Within DFT (r2SCAN), Rb8Pt2AsP3 in Cm is found to have a formation energy of -0.47 eV/atom.

CaMg$_{11}$Pd in C2/m, #12 was studied in SOGGA, where its formation energy equals -0.12 eV/atom.

SrPd$_{2}$Al in R-3m, #166 was studied in r2SCAN+rVV10, where its formation energy equals -0.75 eV/atom.

Cs2CdGeSO3 in P1 was studied in DFT (LDA) (remark: doubtful: it includes the strain energy of another functional's geometry), where its formation energy equals -1.60 eV/atom.

PtPd3 in P-6m2 was studied in hybrid DFT (HSE06) (remark: doubtful: it includes the strain energy of another functional's geometry), where its formation energy equals 0.00 eV/atom.

HfTiNi in Pnma, #62 was studied in AM05 (remark: doubtful: it includes the strain energy of another functional's geometry), where its formation energy equals -0.31 eV/atom.

ordered CdS$_{0.5}$Se$_{0.5}$ in Pmmn, #59 was studied in MS-PBEl (remark: doubtful: it includes the strain energy of another functional's geometry), where its formation energy equals -0.43 eV/atom.

Nb$_{6}$FeAs$_{2}$ in P-62m, #189 was studied in hybrid DFT (HSE06) (remark: doubtful: it includes the strain energy of another functional's geometry), where its formation energy equals -0.34 eV/atom.

Within r2SCAN+rVV10, Ni$_{5}$AlSeS in Cmcm, #63 is found to have a formation energy of -0.48 eV/atom.

Within DFT-PBEsol, MgZr$_{4}$Cu in P4/mmm, #123 is found to have a formation energy of -0.07 eV/atom.

Zn$_{2}$InAsN$_{4}$ in Pmn2$_{1}$, #31 was studied in DFT (r2SCAN) (remark: doubtful: it includes the strain energy of another functional's geometry), where its formation energy equals -0.11 eV/atom.

Within rVV10, Ta$_{2}$MoS$_{5}$Se in Cm, #8 is found to have a formation energy of -1.02 eV/atom.

Pb5SnTe6 in C2/m was studied in DFT (r2SCAN), where its formation energy equals -0.47 eV/atom.

Within SevenNet-0 (machine-learned potential), RuSe2 in C2/m (remark: doubtful: it includes the strain energy of another functional's geometry) is found to have a formation energy of -0.33 eV/atom. Measurements on RuSe2 (Pa-3) find a formation enthalpy of -175.3 kJ/mol (298.15 K, weighted average of second- and third-law evaluations, selenium vapour pressure).

Within DFT-PBEsol, ZrNiSi in P4/nmm, #129 is found to have a formation energy of -0.94 eV/atom.

MgBi$_{2}$F$_{12}$ in P-1, #2 was studied in rVV10, where its formation energy equals -2.26 eV/atom.

Within hybrid DFT (HSE06), Zr2Ag4Zn3 in Fmmm (remark: doubtful: it includes the strain energy of another functional's geometry) is found to have a formation energy of -0.17 eV/atom.

Within hybrid DFT (HSE06), TiO2 in P63/mmc is found to have a formation energy of -3.20 eV/atom. As measured, TiO2 (phase not stated) has a formation enthalpy of -939.7 kJ/mol (298.15 K).

Zn$_{2}$CdHg$_{4}$STe$_{6}$ in Cm, #8 was studied in DFT (r2SCAN), where its formation energy equals -0.34 eV/atom.

Within DFT (r2SCAN), Ge2SnSi2C3 in P1 is found to have a formation energy of 0.42 eV/atom.

Within PET-OMat-S (machine-learned potential), YNi$_{2}$Cu in R-3m, #166 is found to have a formation energy of -0.27 eV/atom.

Y$_{2}$RuCo in Fm-3m, #225 was studied in DFT-PBEsol, where its formation energy equals -0.17 eV/atom.

Within DFT-PBEsol, CSn2Pb in Pmn21 is found to have a formation energy of 0.67 eV/atom.

Within DFT-PBEsol, SrRhGe$_{3}$ in I4mm, #107 is found to have a formation energy of -0.63 eV/atom.